First-principles data

Crystal & Space group & System & Theory & Remark & Result \\
\hline
Ta$_{2}$AlC MAX phase & - & Mn$_{\mathrm{Al}}$ center, 25% Mn substitution & WC & - & density of states within about 0.4 eV of the Fermi level 0.379 states/eV per atom \\
Ca$_{3}$Zn & Pnma & (100) surface plane, 11.8-Å-thick slab & DFT-PBEsol & - & work function 2.78 eV \\
Sr$_{2}$Ca$_{4}$La & P3m1 & (11$\bar{2}$0) surface plane, 5.8-Å-thick slab & WC & doubtful & density of states within about 0.2 eV of the Fermi level 1.052 states/eV per atom \\
Ca2Co4Ge3P & P4mm & - & DFT-r2SCAN & - & energy of formation -0.53 eV per atom \\
HfNb4MoN6 & R3 & - & BEEF-vdW & - & density of states within about 0.4 eV of the Fermi level 0.208 states/eV per atom \\
MgIrCoAl & F$\bar{4}$3m & (110) surface plane, 16.8-Å-thick slab & DFT-PBEsol & - & surface energy 2.11 J/m² \\
YNiSiN & P4/nmm & (100) surface plane, 7.2-Å-thick slab & DFT-PBEsol & - & work function 3.64 eV \\
Mg$_{3}$Y$_{2}$Co$_{2}$ & Cmmm & (100) surface plane, 5.6-Å-thick slab & DFT-HSE06 & - & calculated band gap 0.00 eV \\
Cd$_{4}$Zn$_{2}$S$_{5}$Te & P1 & Sb$_{\mathrm{S}}$ center (site 5 of 5), on 1 of 10 sublattice sites & DFT-HSE06 & doubtful & calculated widest gap near the Fermi level 0.485 eV; net spin moment of the cell 1 μB; largest spin moment on one atom 0.338 μB \\
Cs$_{2}$Tl$_{3}$Cl$_{5}$ & C2/m & (100) surface plane, 20.0-Å-thick slab & DFT-HSE06 & - & mean distance to the nearest neighbour 3.160 Å; distance between the film's outermost nuclei 18.79 Å; shortest distance between two atoms 2.933 Å \\
CaAg2TeSe4 & Imma & - & DFT-r2SCAN & - & lattice constant a 8.059 Å; lattice constant b 8.169 Å; lattice constant c 11.62 Å; density 6.074 g/cm³; mean distance to the nearest neighbour 2.847 Å; shortest distance between two atoms 2.823 Å \\
Nb$_{5}$WMo$_{4}$ & P4/mmm & (101) surface plane, 12.5-Å-thick slab & BEEF-vdW & doubtful: it includes the strain energy of another functional's geometry & surface energy 3.17 J/m² \\